DFT results

We ran r2SCAN meta-GGA on Au4PdPt4 (space group I4/mmm, #139) and found that its electric field gradient V_zz at Pt is 1.42 ×10²¹ V/m² and its Pt quadrupolar asymmetry parameter η_Q is 0.52. We ran r2SCAN+rVV10 on CeLiPb2Se4 (space group P2/m, #10) and found that its cell volume per atom is 27.2 Å³/atom. When GaMn2O6Zn (space group P1, #1) is calculated with r2SCAN+U, the u_rms(Ga) along a at 298 K is 0.061 Å, the rms displacement of Ga along the b axis at 298 K is 0.062 Å, the root mean square atomic displacement (Ga, ∥ c, 298 K) is 0.063 Å, the u_rms(O) along a at 298 K is 0.069 Å, the rms displacement of O along the b axis at 298 K is 0.068 Å and the root mean square atomic displacement (O, ∥ c, 298 K) is 0.071 Å. When Nb on In's site in amorphous InGaZnO4 is calculated with HSE06 hybrid DFT (remark: this method failed its lab check; a learned potential made the glass; only 2 of 6 sites gave a value), the standard deviation of the (+2/0) trap level above E_V among sites is 0.30 eV. When AgCa3Ir (space group Fmmm, #69) is calculated with r2SCAN meta-GGA, the electric field gradient V_zz at Ir is -29.2 ×10²¹ V/m², the Ir quadrupolar asymmetry parameter η_Q is 0.54, the magnitude of e²qQ/h at the Ir site is 577 MHz, the highest zero-field quadrupole resonance frequency of the Ir nuclei is 302 MHz and the Ag quadrupolar asymmetry parameter η_Q is 0.19. We ran r2SCAN meta-GGA on Au4CaGa4 (space group P42/nmc, #137) and found that its electric field gradient V_zz at Au is -12.9 ×10²¹ V/m² and its Au quadrupolar asymmetry parameter η_Q is 0.17. When CaLa2OSn (space group P4/mmm, #123) is calculated with r2SCAN+rVV10, the elastic stiffness C11 is 122 GPa, the elastic stiffness C12 is 34.2 GPa, the elastic stiffness C13 is 52.8 GPa, the elastic stiffness C33 is 108 GPa, the elastic stiffness C44 is 47.6 GPa and the elastic stiffness C66 is 19.4 GPa. We ran r2SCAN+rVV10 on Ba4NS (space group C2/m, #12) and found that its magnitude of e²qQ/h at the S site is 1.82 MHz and its highest zero-field quadrupole resonance frequency of the S nuclei is 1.01 MHz. When BaAu2Te2S6 (space group P-1) is calculated with r2SCAN+rVV10, the electric field gradient V_zz at Au is -51.0 ×10²¹ V/m² and the Au quadrupolar asymmetry parameter η_Q is 0.16. When gadolinium on the magnesium site (Gd_Mg) in ilmenite-type MgO3Sn (space group R-3, #148) (in the growth limit that most favours this defect) is calculated with r2SCAN with HSE06 band edges (remark: further charges may be stable), the formation energy at the VBM for charge state +1 is -2.16 eV and the formation energy at the VBM for charge state 0 is 2.31 eV. We ran r2SCAN with hybrid band edges on amorphous Al0.7Si0.3O0.66N0.66 on GaN (remark: a learned potential made the glass; this method missed its lab check) and found that its hole injection barrier is 0.089 eV. When VFePt (space group Cmcm) is calculated with r2SCAN + spin-orbit coupling, the μ_orb of Fe (spins ∥ b) is 0.064 Bohr magnetons, the orbital magnetic moment of iron with spins along the a axis is 0.047 Bohr magnetons and the orbital magnetic moment of platinum with spins along the a axis is 0.027 Bohr magnetons. We ran r2SCAN meta-GGA on Au2Ni3Sr (space group P6/mmm, #191) and found that its magnitude of e²qQ/h at the Ni site is 12.9 MHz, its highest zero-field quadrupole resonance frequency of the Ni nuclei is 6.50 MHz, its electric field gradient V_zz at Au is -34.9 ×10²¹ V/m², its Au quadrupolar asymmetry parameter η_Q is 0.00, its magnitude of e²qQ/h at the Au site is 461 MHz and its highest zero-field quadrupole resonance frequency of the Au nuclei is 230 MHz. We ran HSE06 hybrid DFT on ZnGeP2(100)/GaP(100), fit 2 (remark: not checked against measurements) and found that its valence band lineup (ZnGeP2 measured from GaP) is 0.10 eV. We ran r2SCAN meta-GGA on the 197Au Mössbauer spectrum of AuGeS (space group Pca21) and found that its quadrupolar splitting for Au is 1.08 mm/s, its electric field gradient V_zz at Au is 8.87 ×10²¹ V/m² and its Au quadrupolar asymmetry parameter η_Q is 0.96. When Li3Cr2O5 (space group P-1) is calculated with r2SCAN+U, the electron DOS mass m_de is 23 m0, the effective density of states in the conduction band at 300 K is 2.8e+21 cm⁻³, the energy distance to the next-lowest conduction band with the same spin orientation is 0.00 eV, the valence-band hole effective mass is 5.4 m0, the density-of-states mass m_d* for holes is 5.2 m0 and the 300 K effective density of valence-band states N_V is 3e+20 cm⁻³. When p-type transport in As4Ga4HgSe (space group R3m, #160) is calculated with r2SCAN + spin-orbit coupling (remark: The undoped crystal's own electrons and holes change the coefficient by 10 μV/K or more up to 10¹⁸ per cm³ at 600 K and up to 10¹⁹ at 900 K, and the second set's often at heavier doping and lower temperature too. Those values, of which some even have their sign reversed, hang on the gap, and on giving electrons and holes the same relaxation time. r2SCAN usually makes a gap too narrow. HSE06 gives these bands a gap of 0.90 eV), the max. power factor/τ (T = 300 K) is 3.4 ×10¹⁰ W/(m K² s), the max. power factor/τ (T = 600 K) is 13 ×10¹⁰ W/(m K² s) and the max. power factor/τ (T = 900 K) is 28 ×10¹⁰ W/(m K² s). We ran r2SCAN+rVV10 on Cl6LaPu (space group P-6, #174) and found that its computed band gap with SOC is 0.66 eV. When CaCoN3 (space group C2/m) is calculated with r2SCAN meta-GGA, the rms vibrational amplitude of calcium along a single axis at T = 0 K is 0.050 Å, the rms vibrational amplitude of cobalt along a single axis at T = 0 K is 0.045 Å and the rms vibrational amplitude of nitrogen along a single axis at T = 0 K is 0.065 Å. We ran r2SCAN + spin-orbit coupling on Fe3Pd2Pt2 (space group C2/m) and found that its orbital magnetic moment of palladium with spins along [−0.96 0 1] is 0.014 Bohr magnetons, its orbital magnetic moment of platinum with spins along [−0.96 0 1] is 0.116 Bohr magnetons, its orbital magnetic moment of palladium with spins along [0.58 0 1] is 0.010 Bohr magnetons and its orbital magnetic moment of platinum with spins along [0.58 0 1] is 0.097 Bohr magnetons. When Ca5Al (space group C2/m) is calculated with r2SCAN meta-GGA, the E_coh is 2.39 eV/atom, the density of states at the Fermi energy is 0.69 per eV per atom and the unrenormalised electronic heat capacity coefficient is 9.72 mJ/(mol K²). When CoFeO6Y2 (space group C2/m, #12) is calculated with r2SCAN+U shifted to the HSE06 gap, the photon energy at which the direct absorption coefficient reaches 1 μm⁻¹ is 3.58 eV, the computed absorption onset energy minus bandgap is 0.82 eV, the photon energy at which the direct absorption coefficient reaches 10 μm⁻¹ is 3.84 eV, the absorption coefficient at 589 nm from direct transitions is 0.00 per μm and the ideal PCE at 0.5 μm absorber thickness (direct transitions only) is 0.8 %. We ran HSE06 + spin-orbit coupling on p-type transport in Ba3OSi (space group Imma, #74) and found that its Seebeck coefficient at 900 K and a carrier concentration of 1e+18 cm⁻³ is 22 uV/K, its Seebeck coefficient at 900 K and a carrier concentration of 1e+19 cm⁻³ is 219 uV/K, its Seebeck coefficient at 900 K and a carrier concentration of 1e+20 cm⁻³ is 230 uV/K and its Seebeck coefficient at 900 K and a carrier concentration of 1e+21 cm⁻³ is 122 uV/K. We ran r2SCAN meta-GGA on IrNb3S6 (space group P6322, #182) and found that its electric field gradient V_zz at Ir is -4.94 ×10²¹ V/m², its Ir quadrupolar asymmetry parameter η_Q is 0.00, its magnitude of e²qQ/h at the Ir site is 97.4 MHz and its highest zero-field quadrupole resonance frequency of the Ir nuclei is 48.7 MHz. When CrGa2Mo5 (space group P-4m2, #115) is calculated with r2SCAN meta-GGA, the Curie temp. is 221 K. When In5MnSc (space group P4/mmm, #123) is calculated with r2SCAN + spin-orbit coupling, the magnetic anisotropy energy density is -0.012 MJ/m³ and the magnetocrystalline anisotropy (MCA) is -0.012 meV per magnetic atom. When LaPtCu2Ga2 (space group Cmmm) is calculated with r2SCAN meta-GGA, the electric field gradient V_zz at La is 2.83 ×10²¹ V/m², the electric field gradient V_zz at Pt is 4.59 ×10²¹ V/m² and the Pt quadrupolar asymmetry parameter η_Q is 0.80. When Pd3AgAu4 (space group I4/mmm) is calculated with r2SCAN meta-GGA, the electric field gradient V_zz at Au is -3.04 ×10²¹ V/m², the Au quadrupolar asymmetry parameter η_Q is 0.89, the magnitude of e²qQ/h at the Au site is 40.3 MHz and the highest zero-field quadrupole resonance frequency of the Au nuclei is 22.6 MHz. When F4HgRb2 (space group I4/mmm, #139) is calculated with r2SCAN meta-GGA, the magnitude of e²qQ/h at the Hg site is 96.9 MHz and the highest zero-field quadrupole resonance frequency of the Hg nuclei is 48.5 MHz. We ran r2SCAN meta-GGA on a neutral Sc vacancy in ScTi2N2 (space group Immm) (Sc-rich) and found that its defect formation energy (no ionic relaxation) is 4.86 eV. When Br6HOsRb (space group P1, #1) is calculated with r2SCAN+rVV10, the electric field gradient V_zz at Os is 26.4 ×10²¹ V/m² and the Os quadrupolar asymmetry parameter η_Q is 0.69. When CdSnAs2(100)/MgGeAs2(001) is calculated with r2SCAN+rVV10 (remark: not checked against measurements), the valence band lineup (CdSnAs2 measured from MgGeAs2) is 0.18 eV.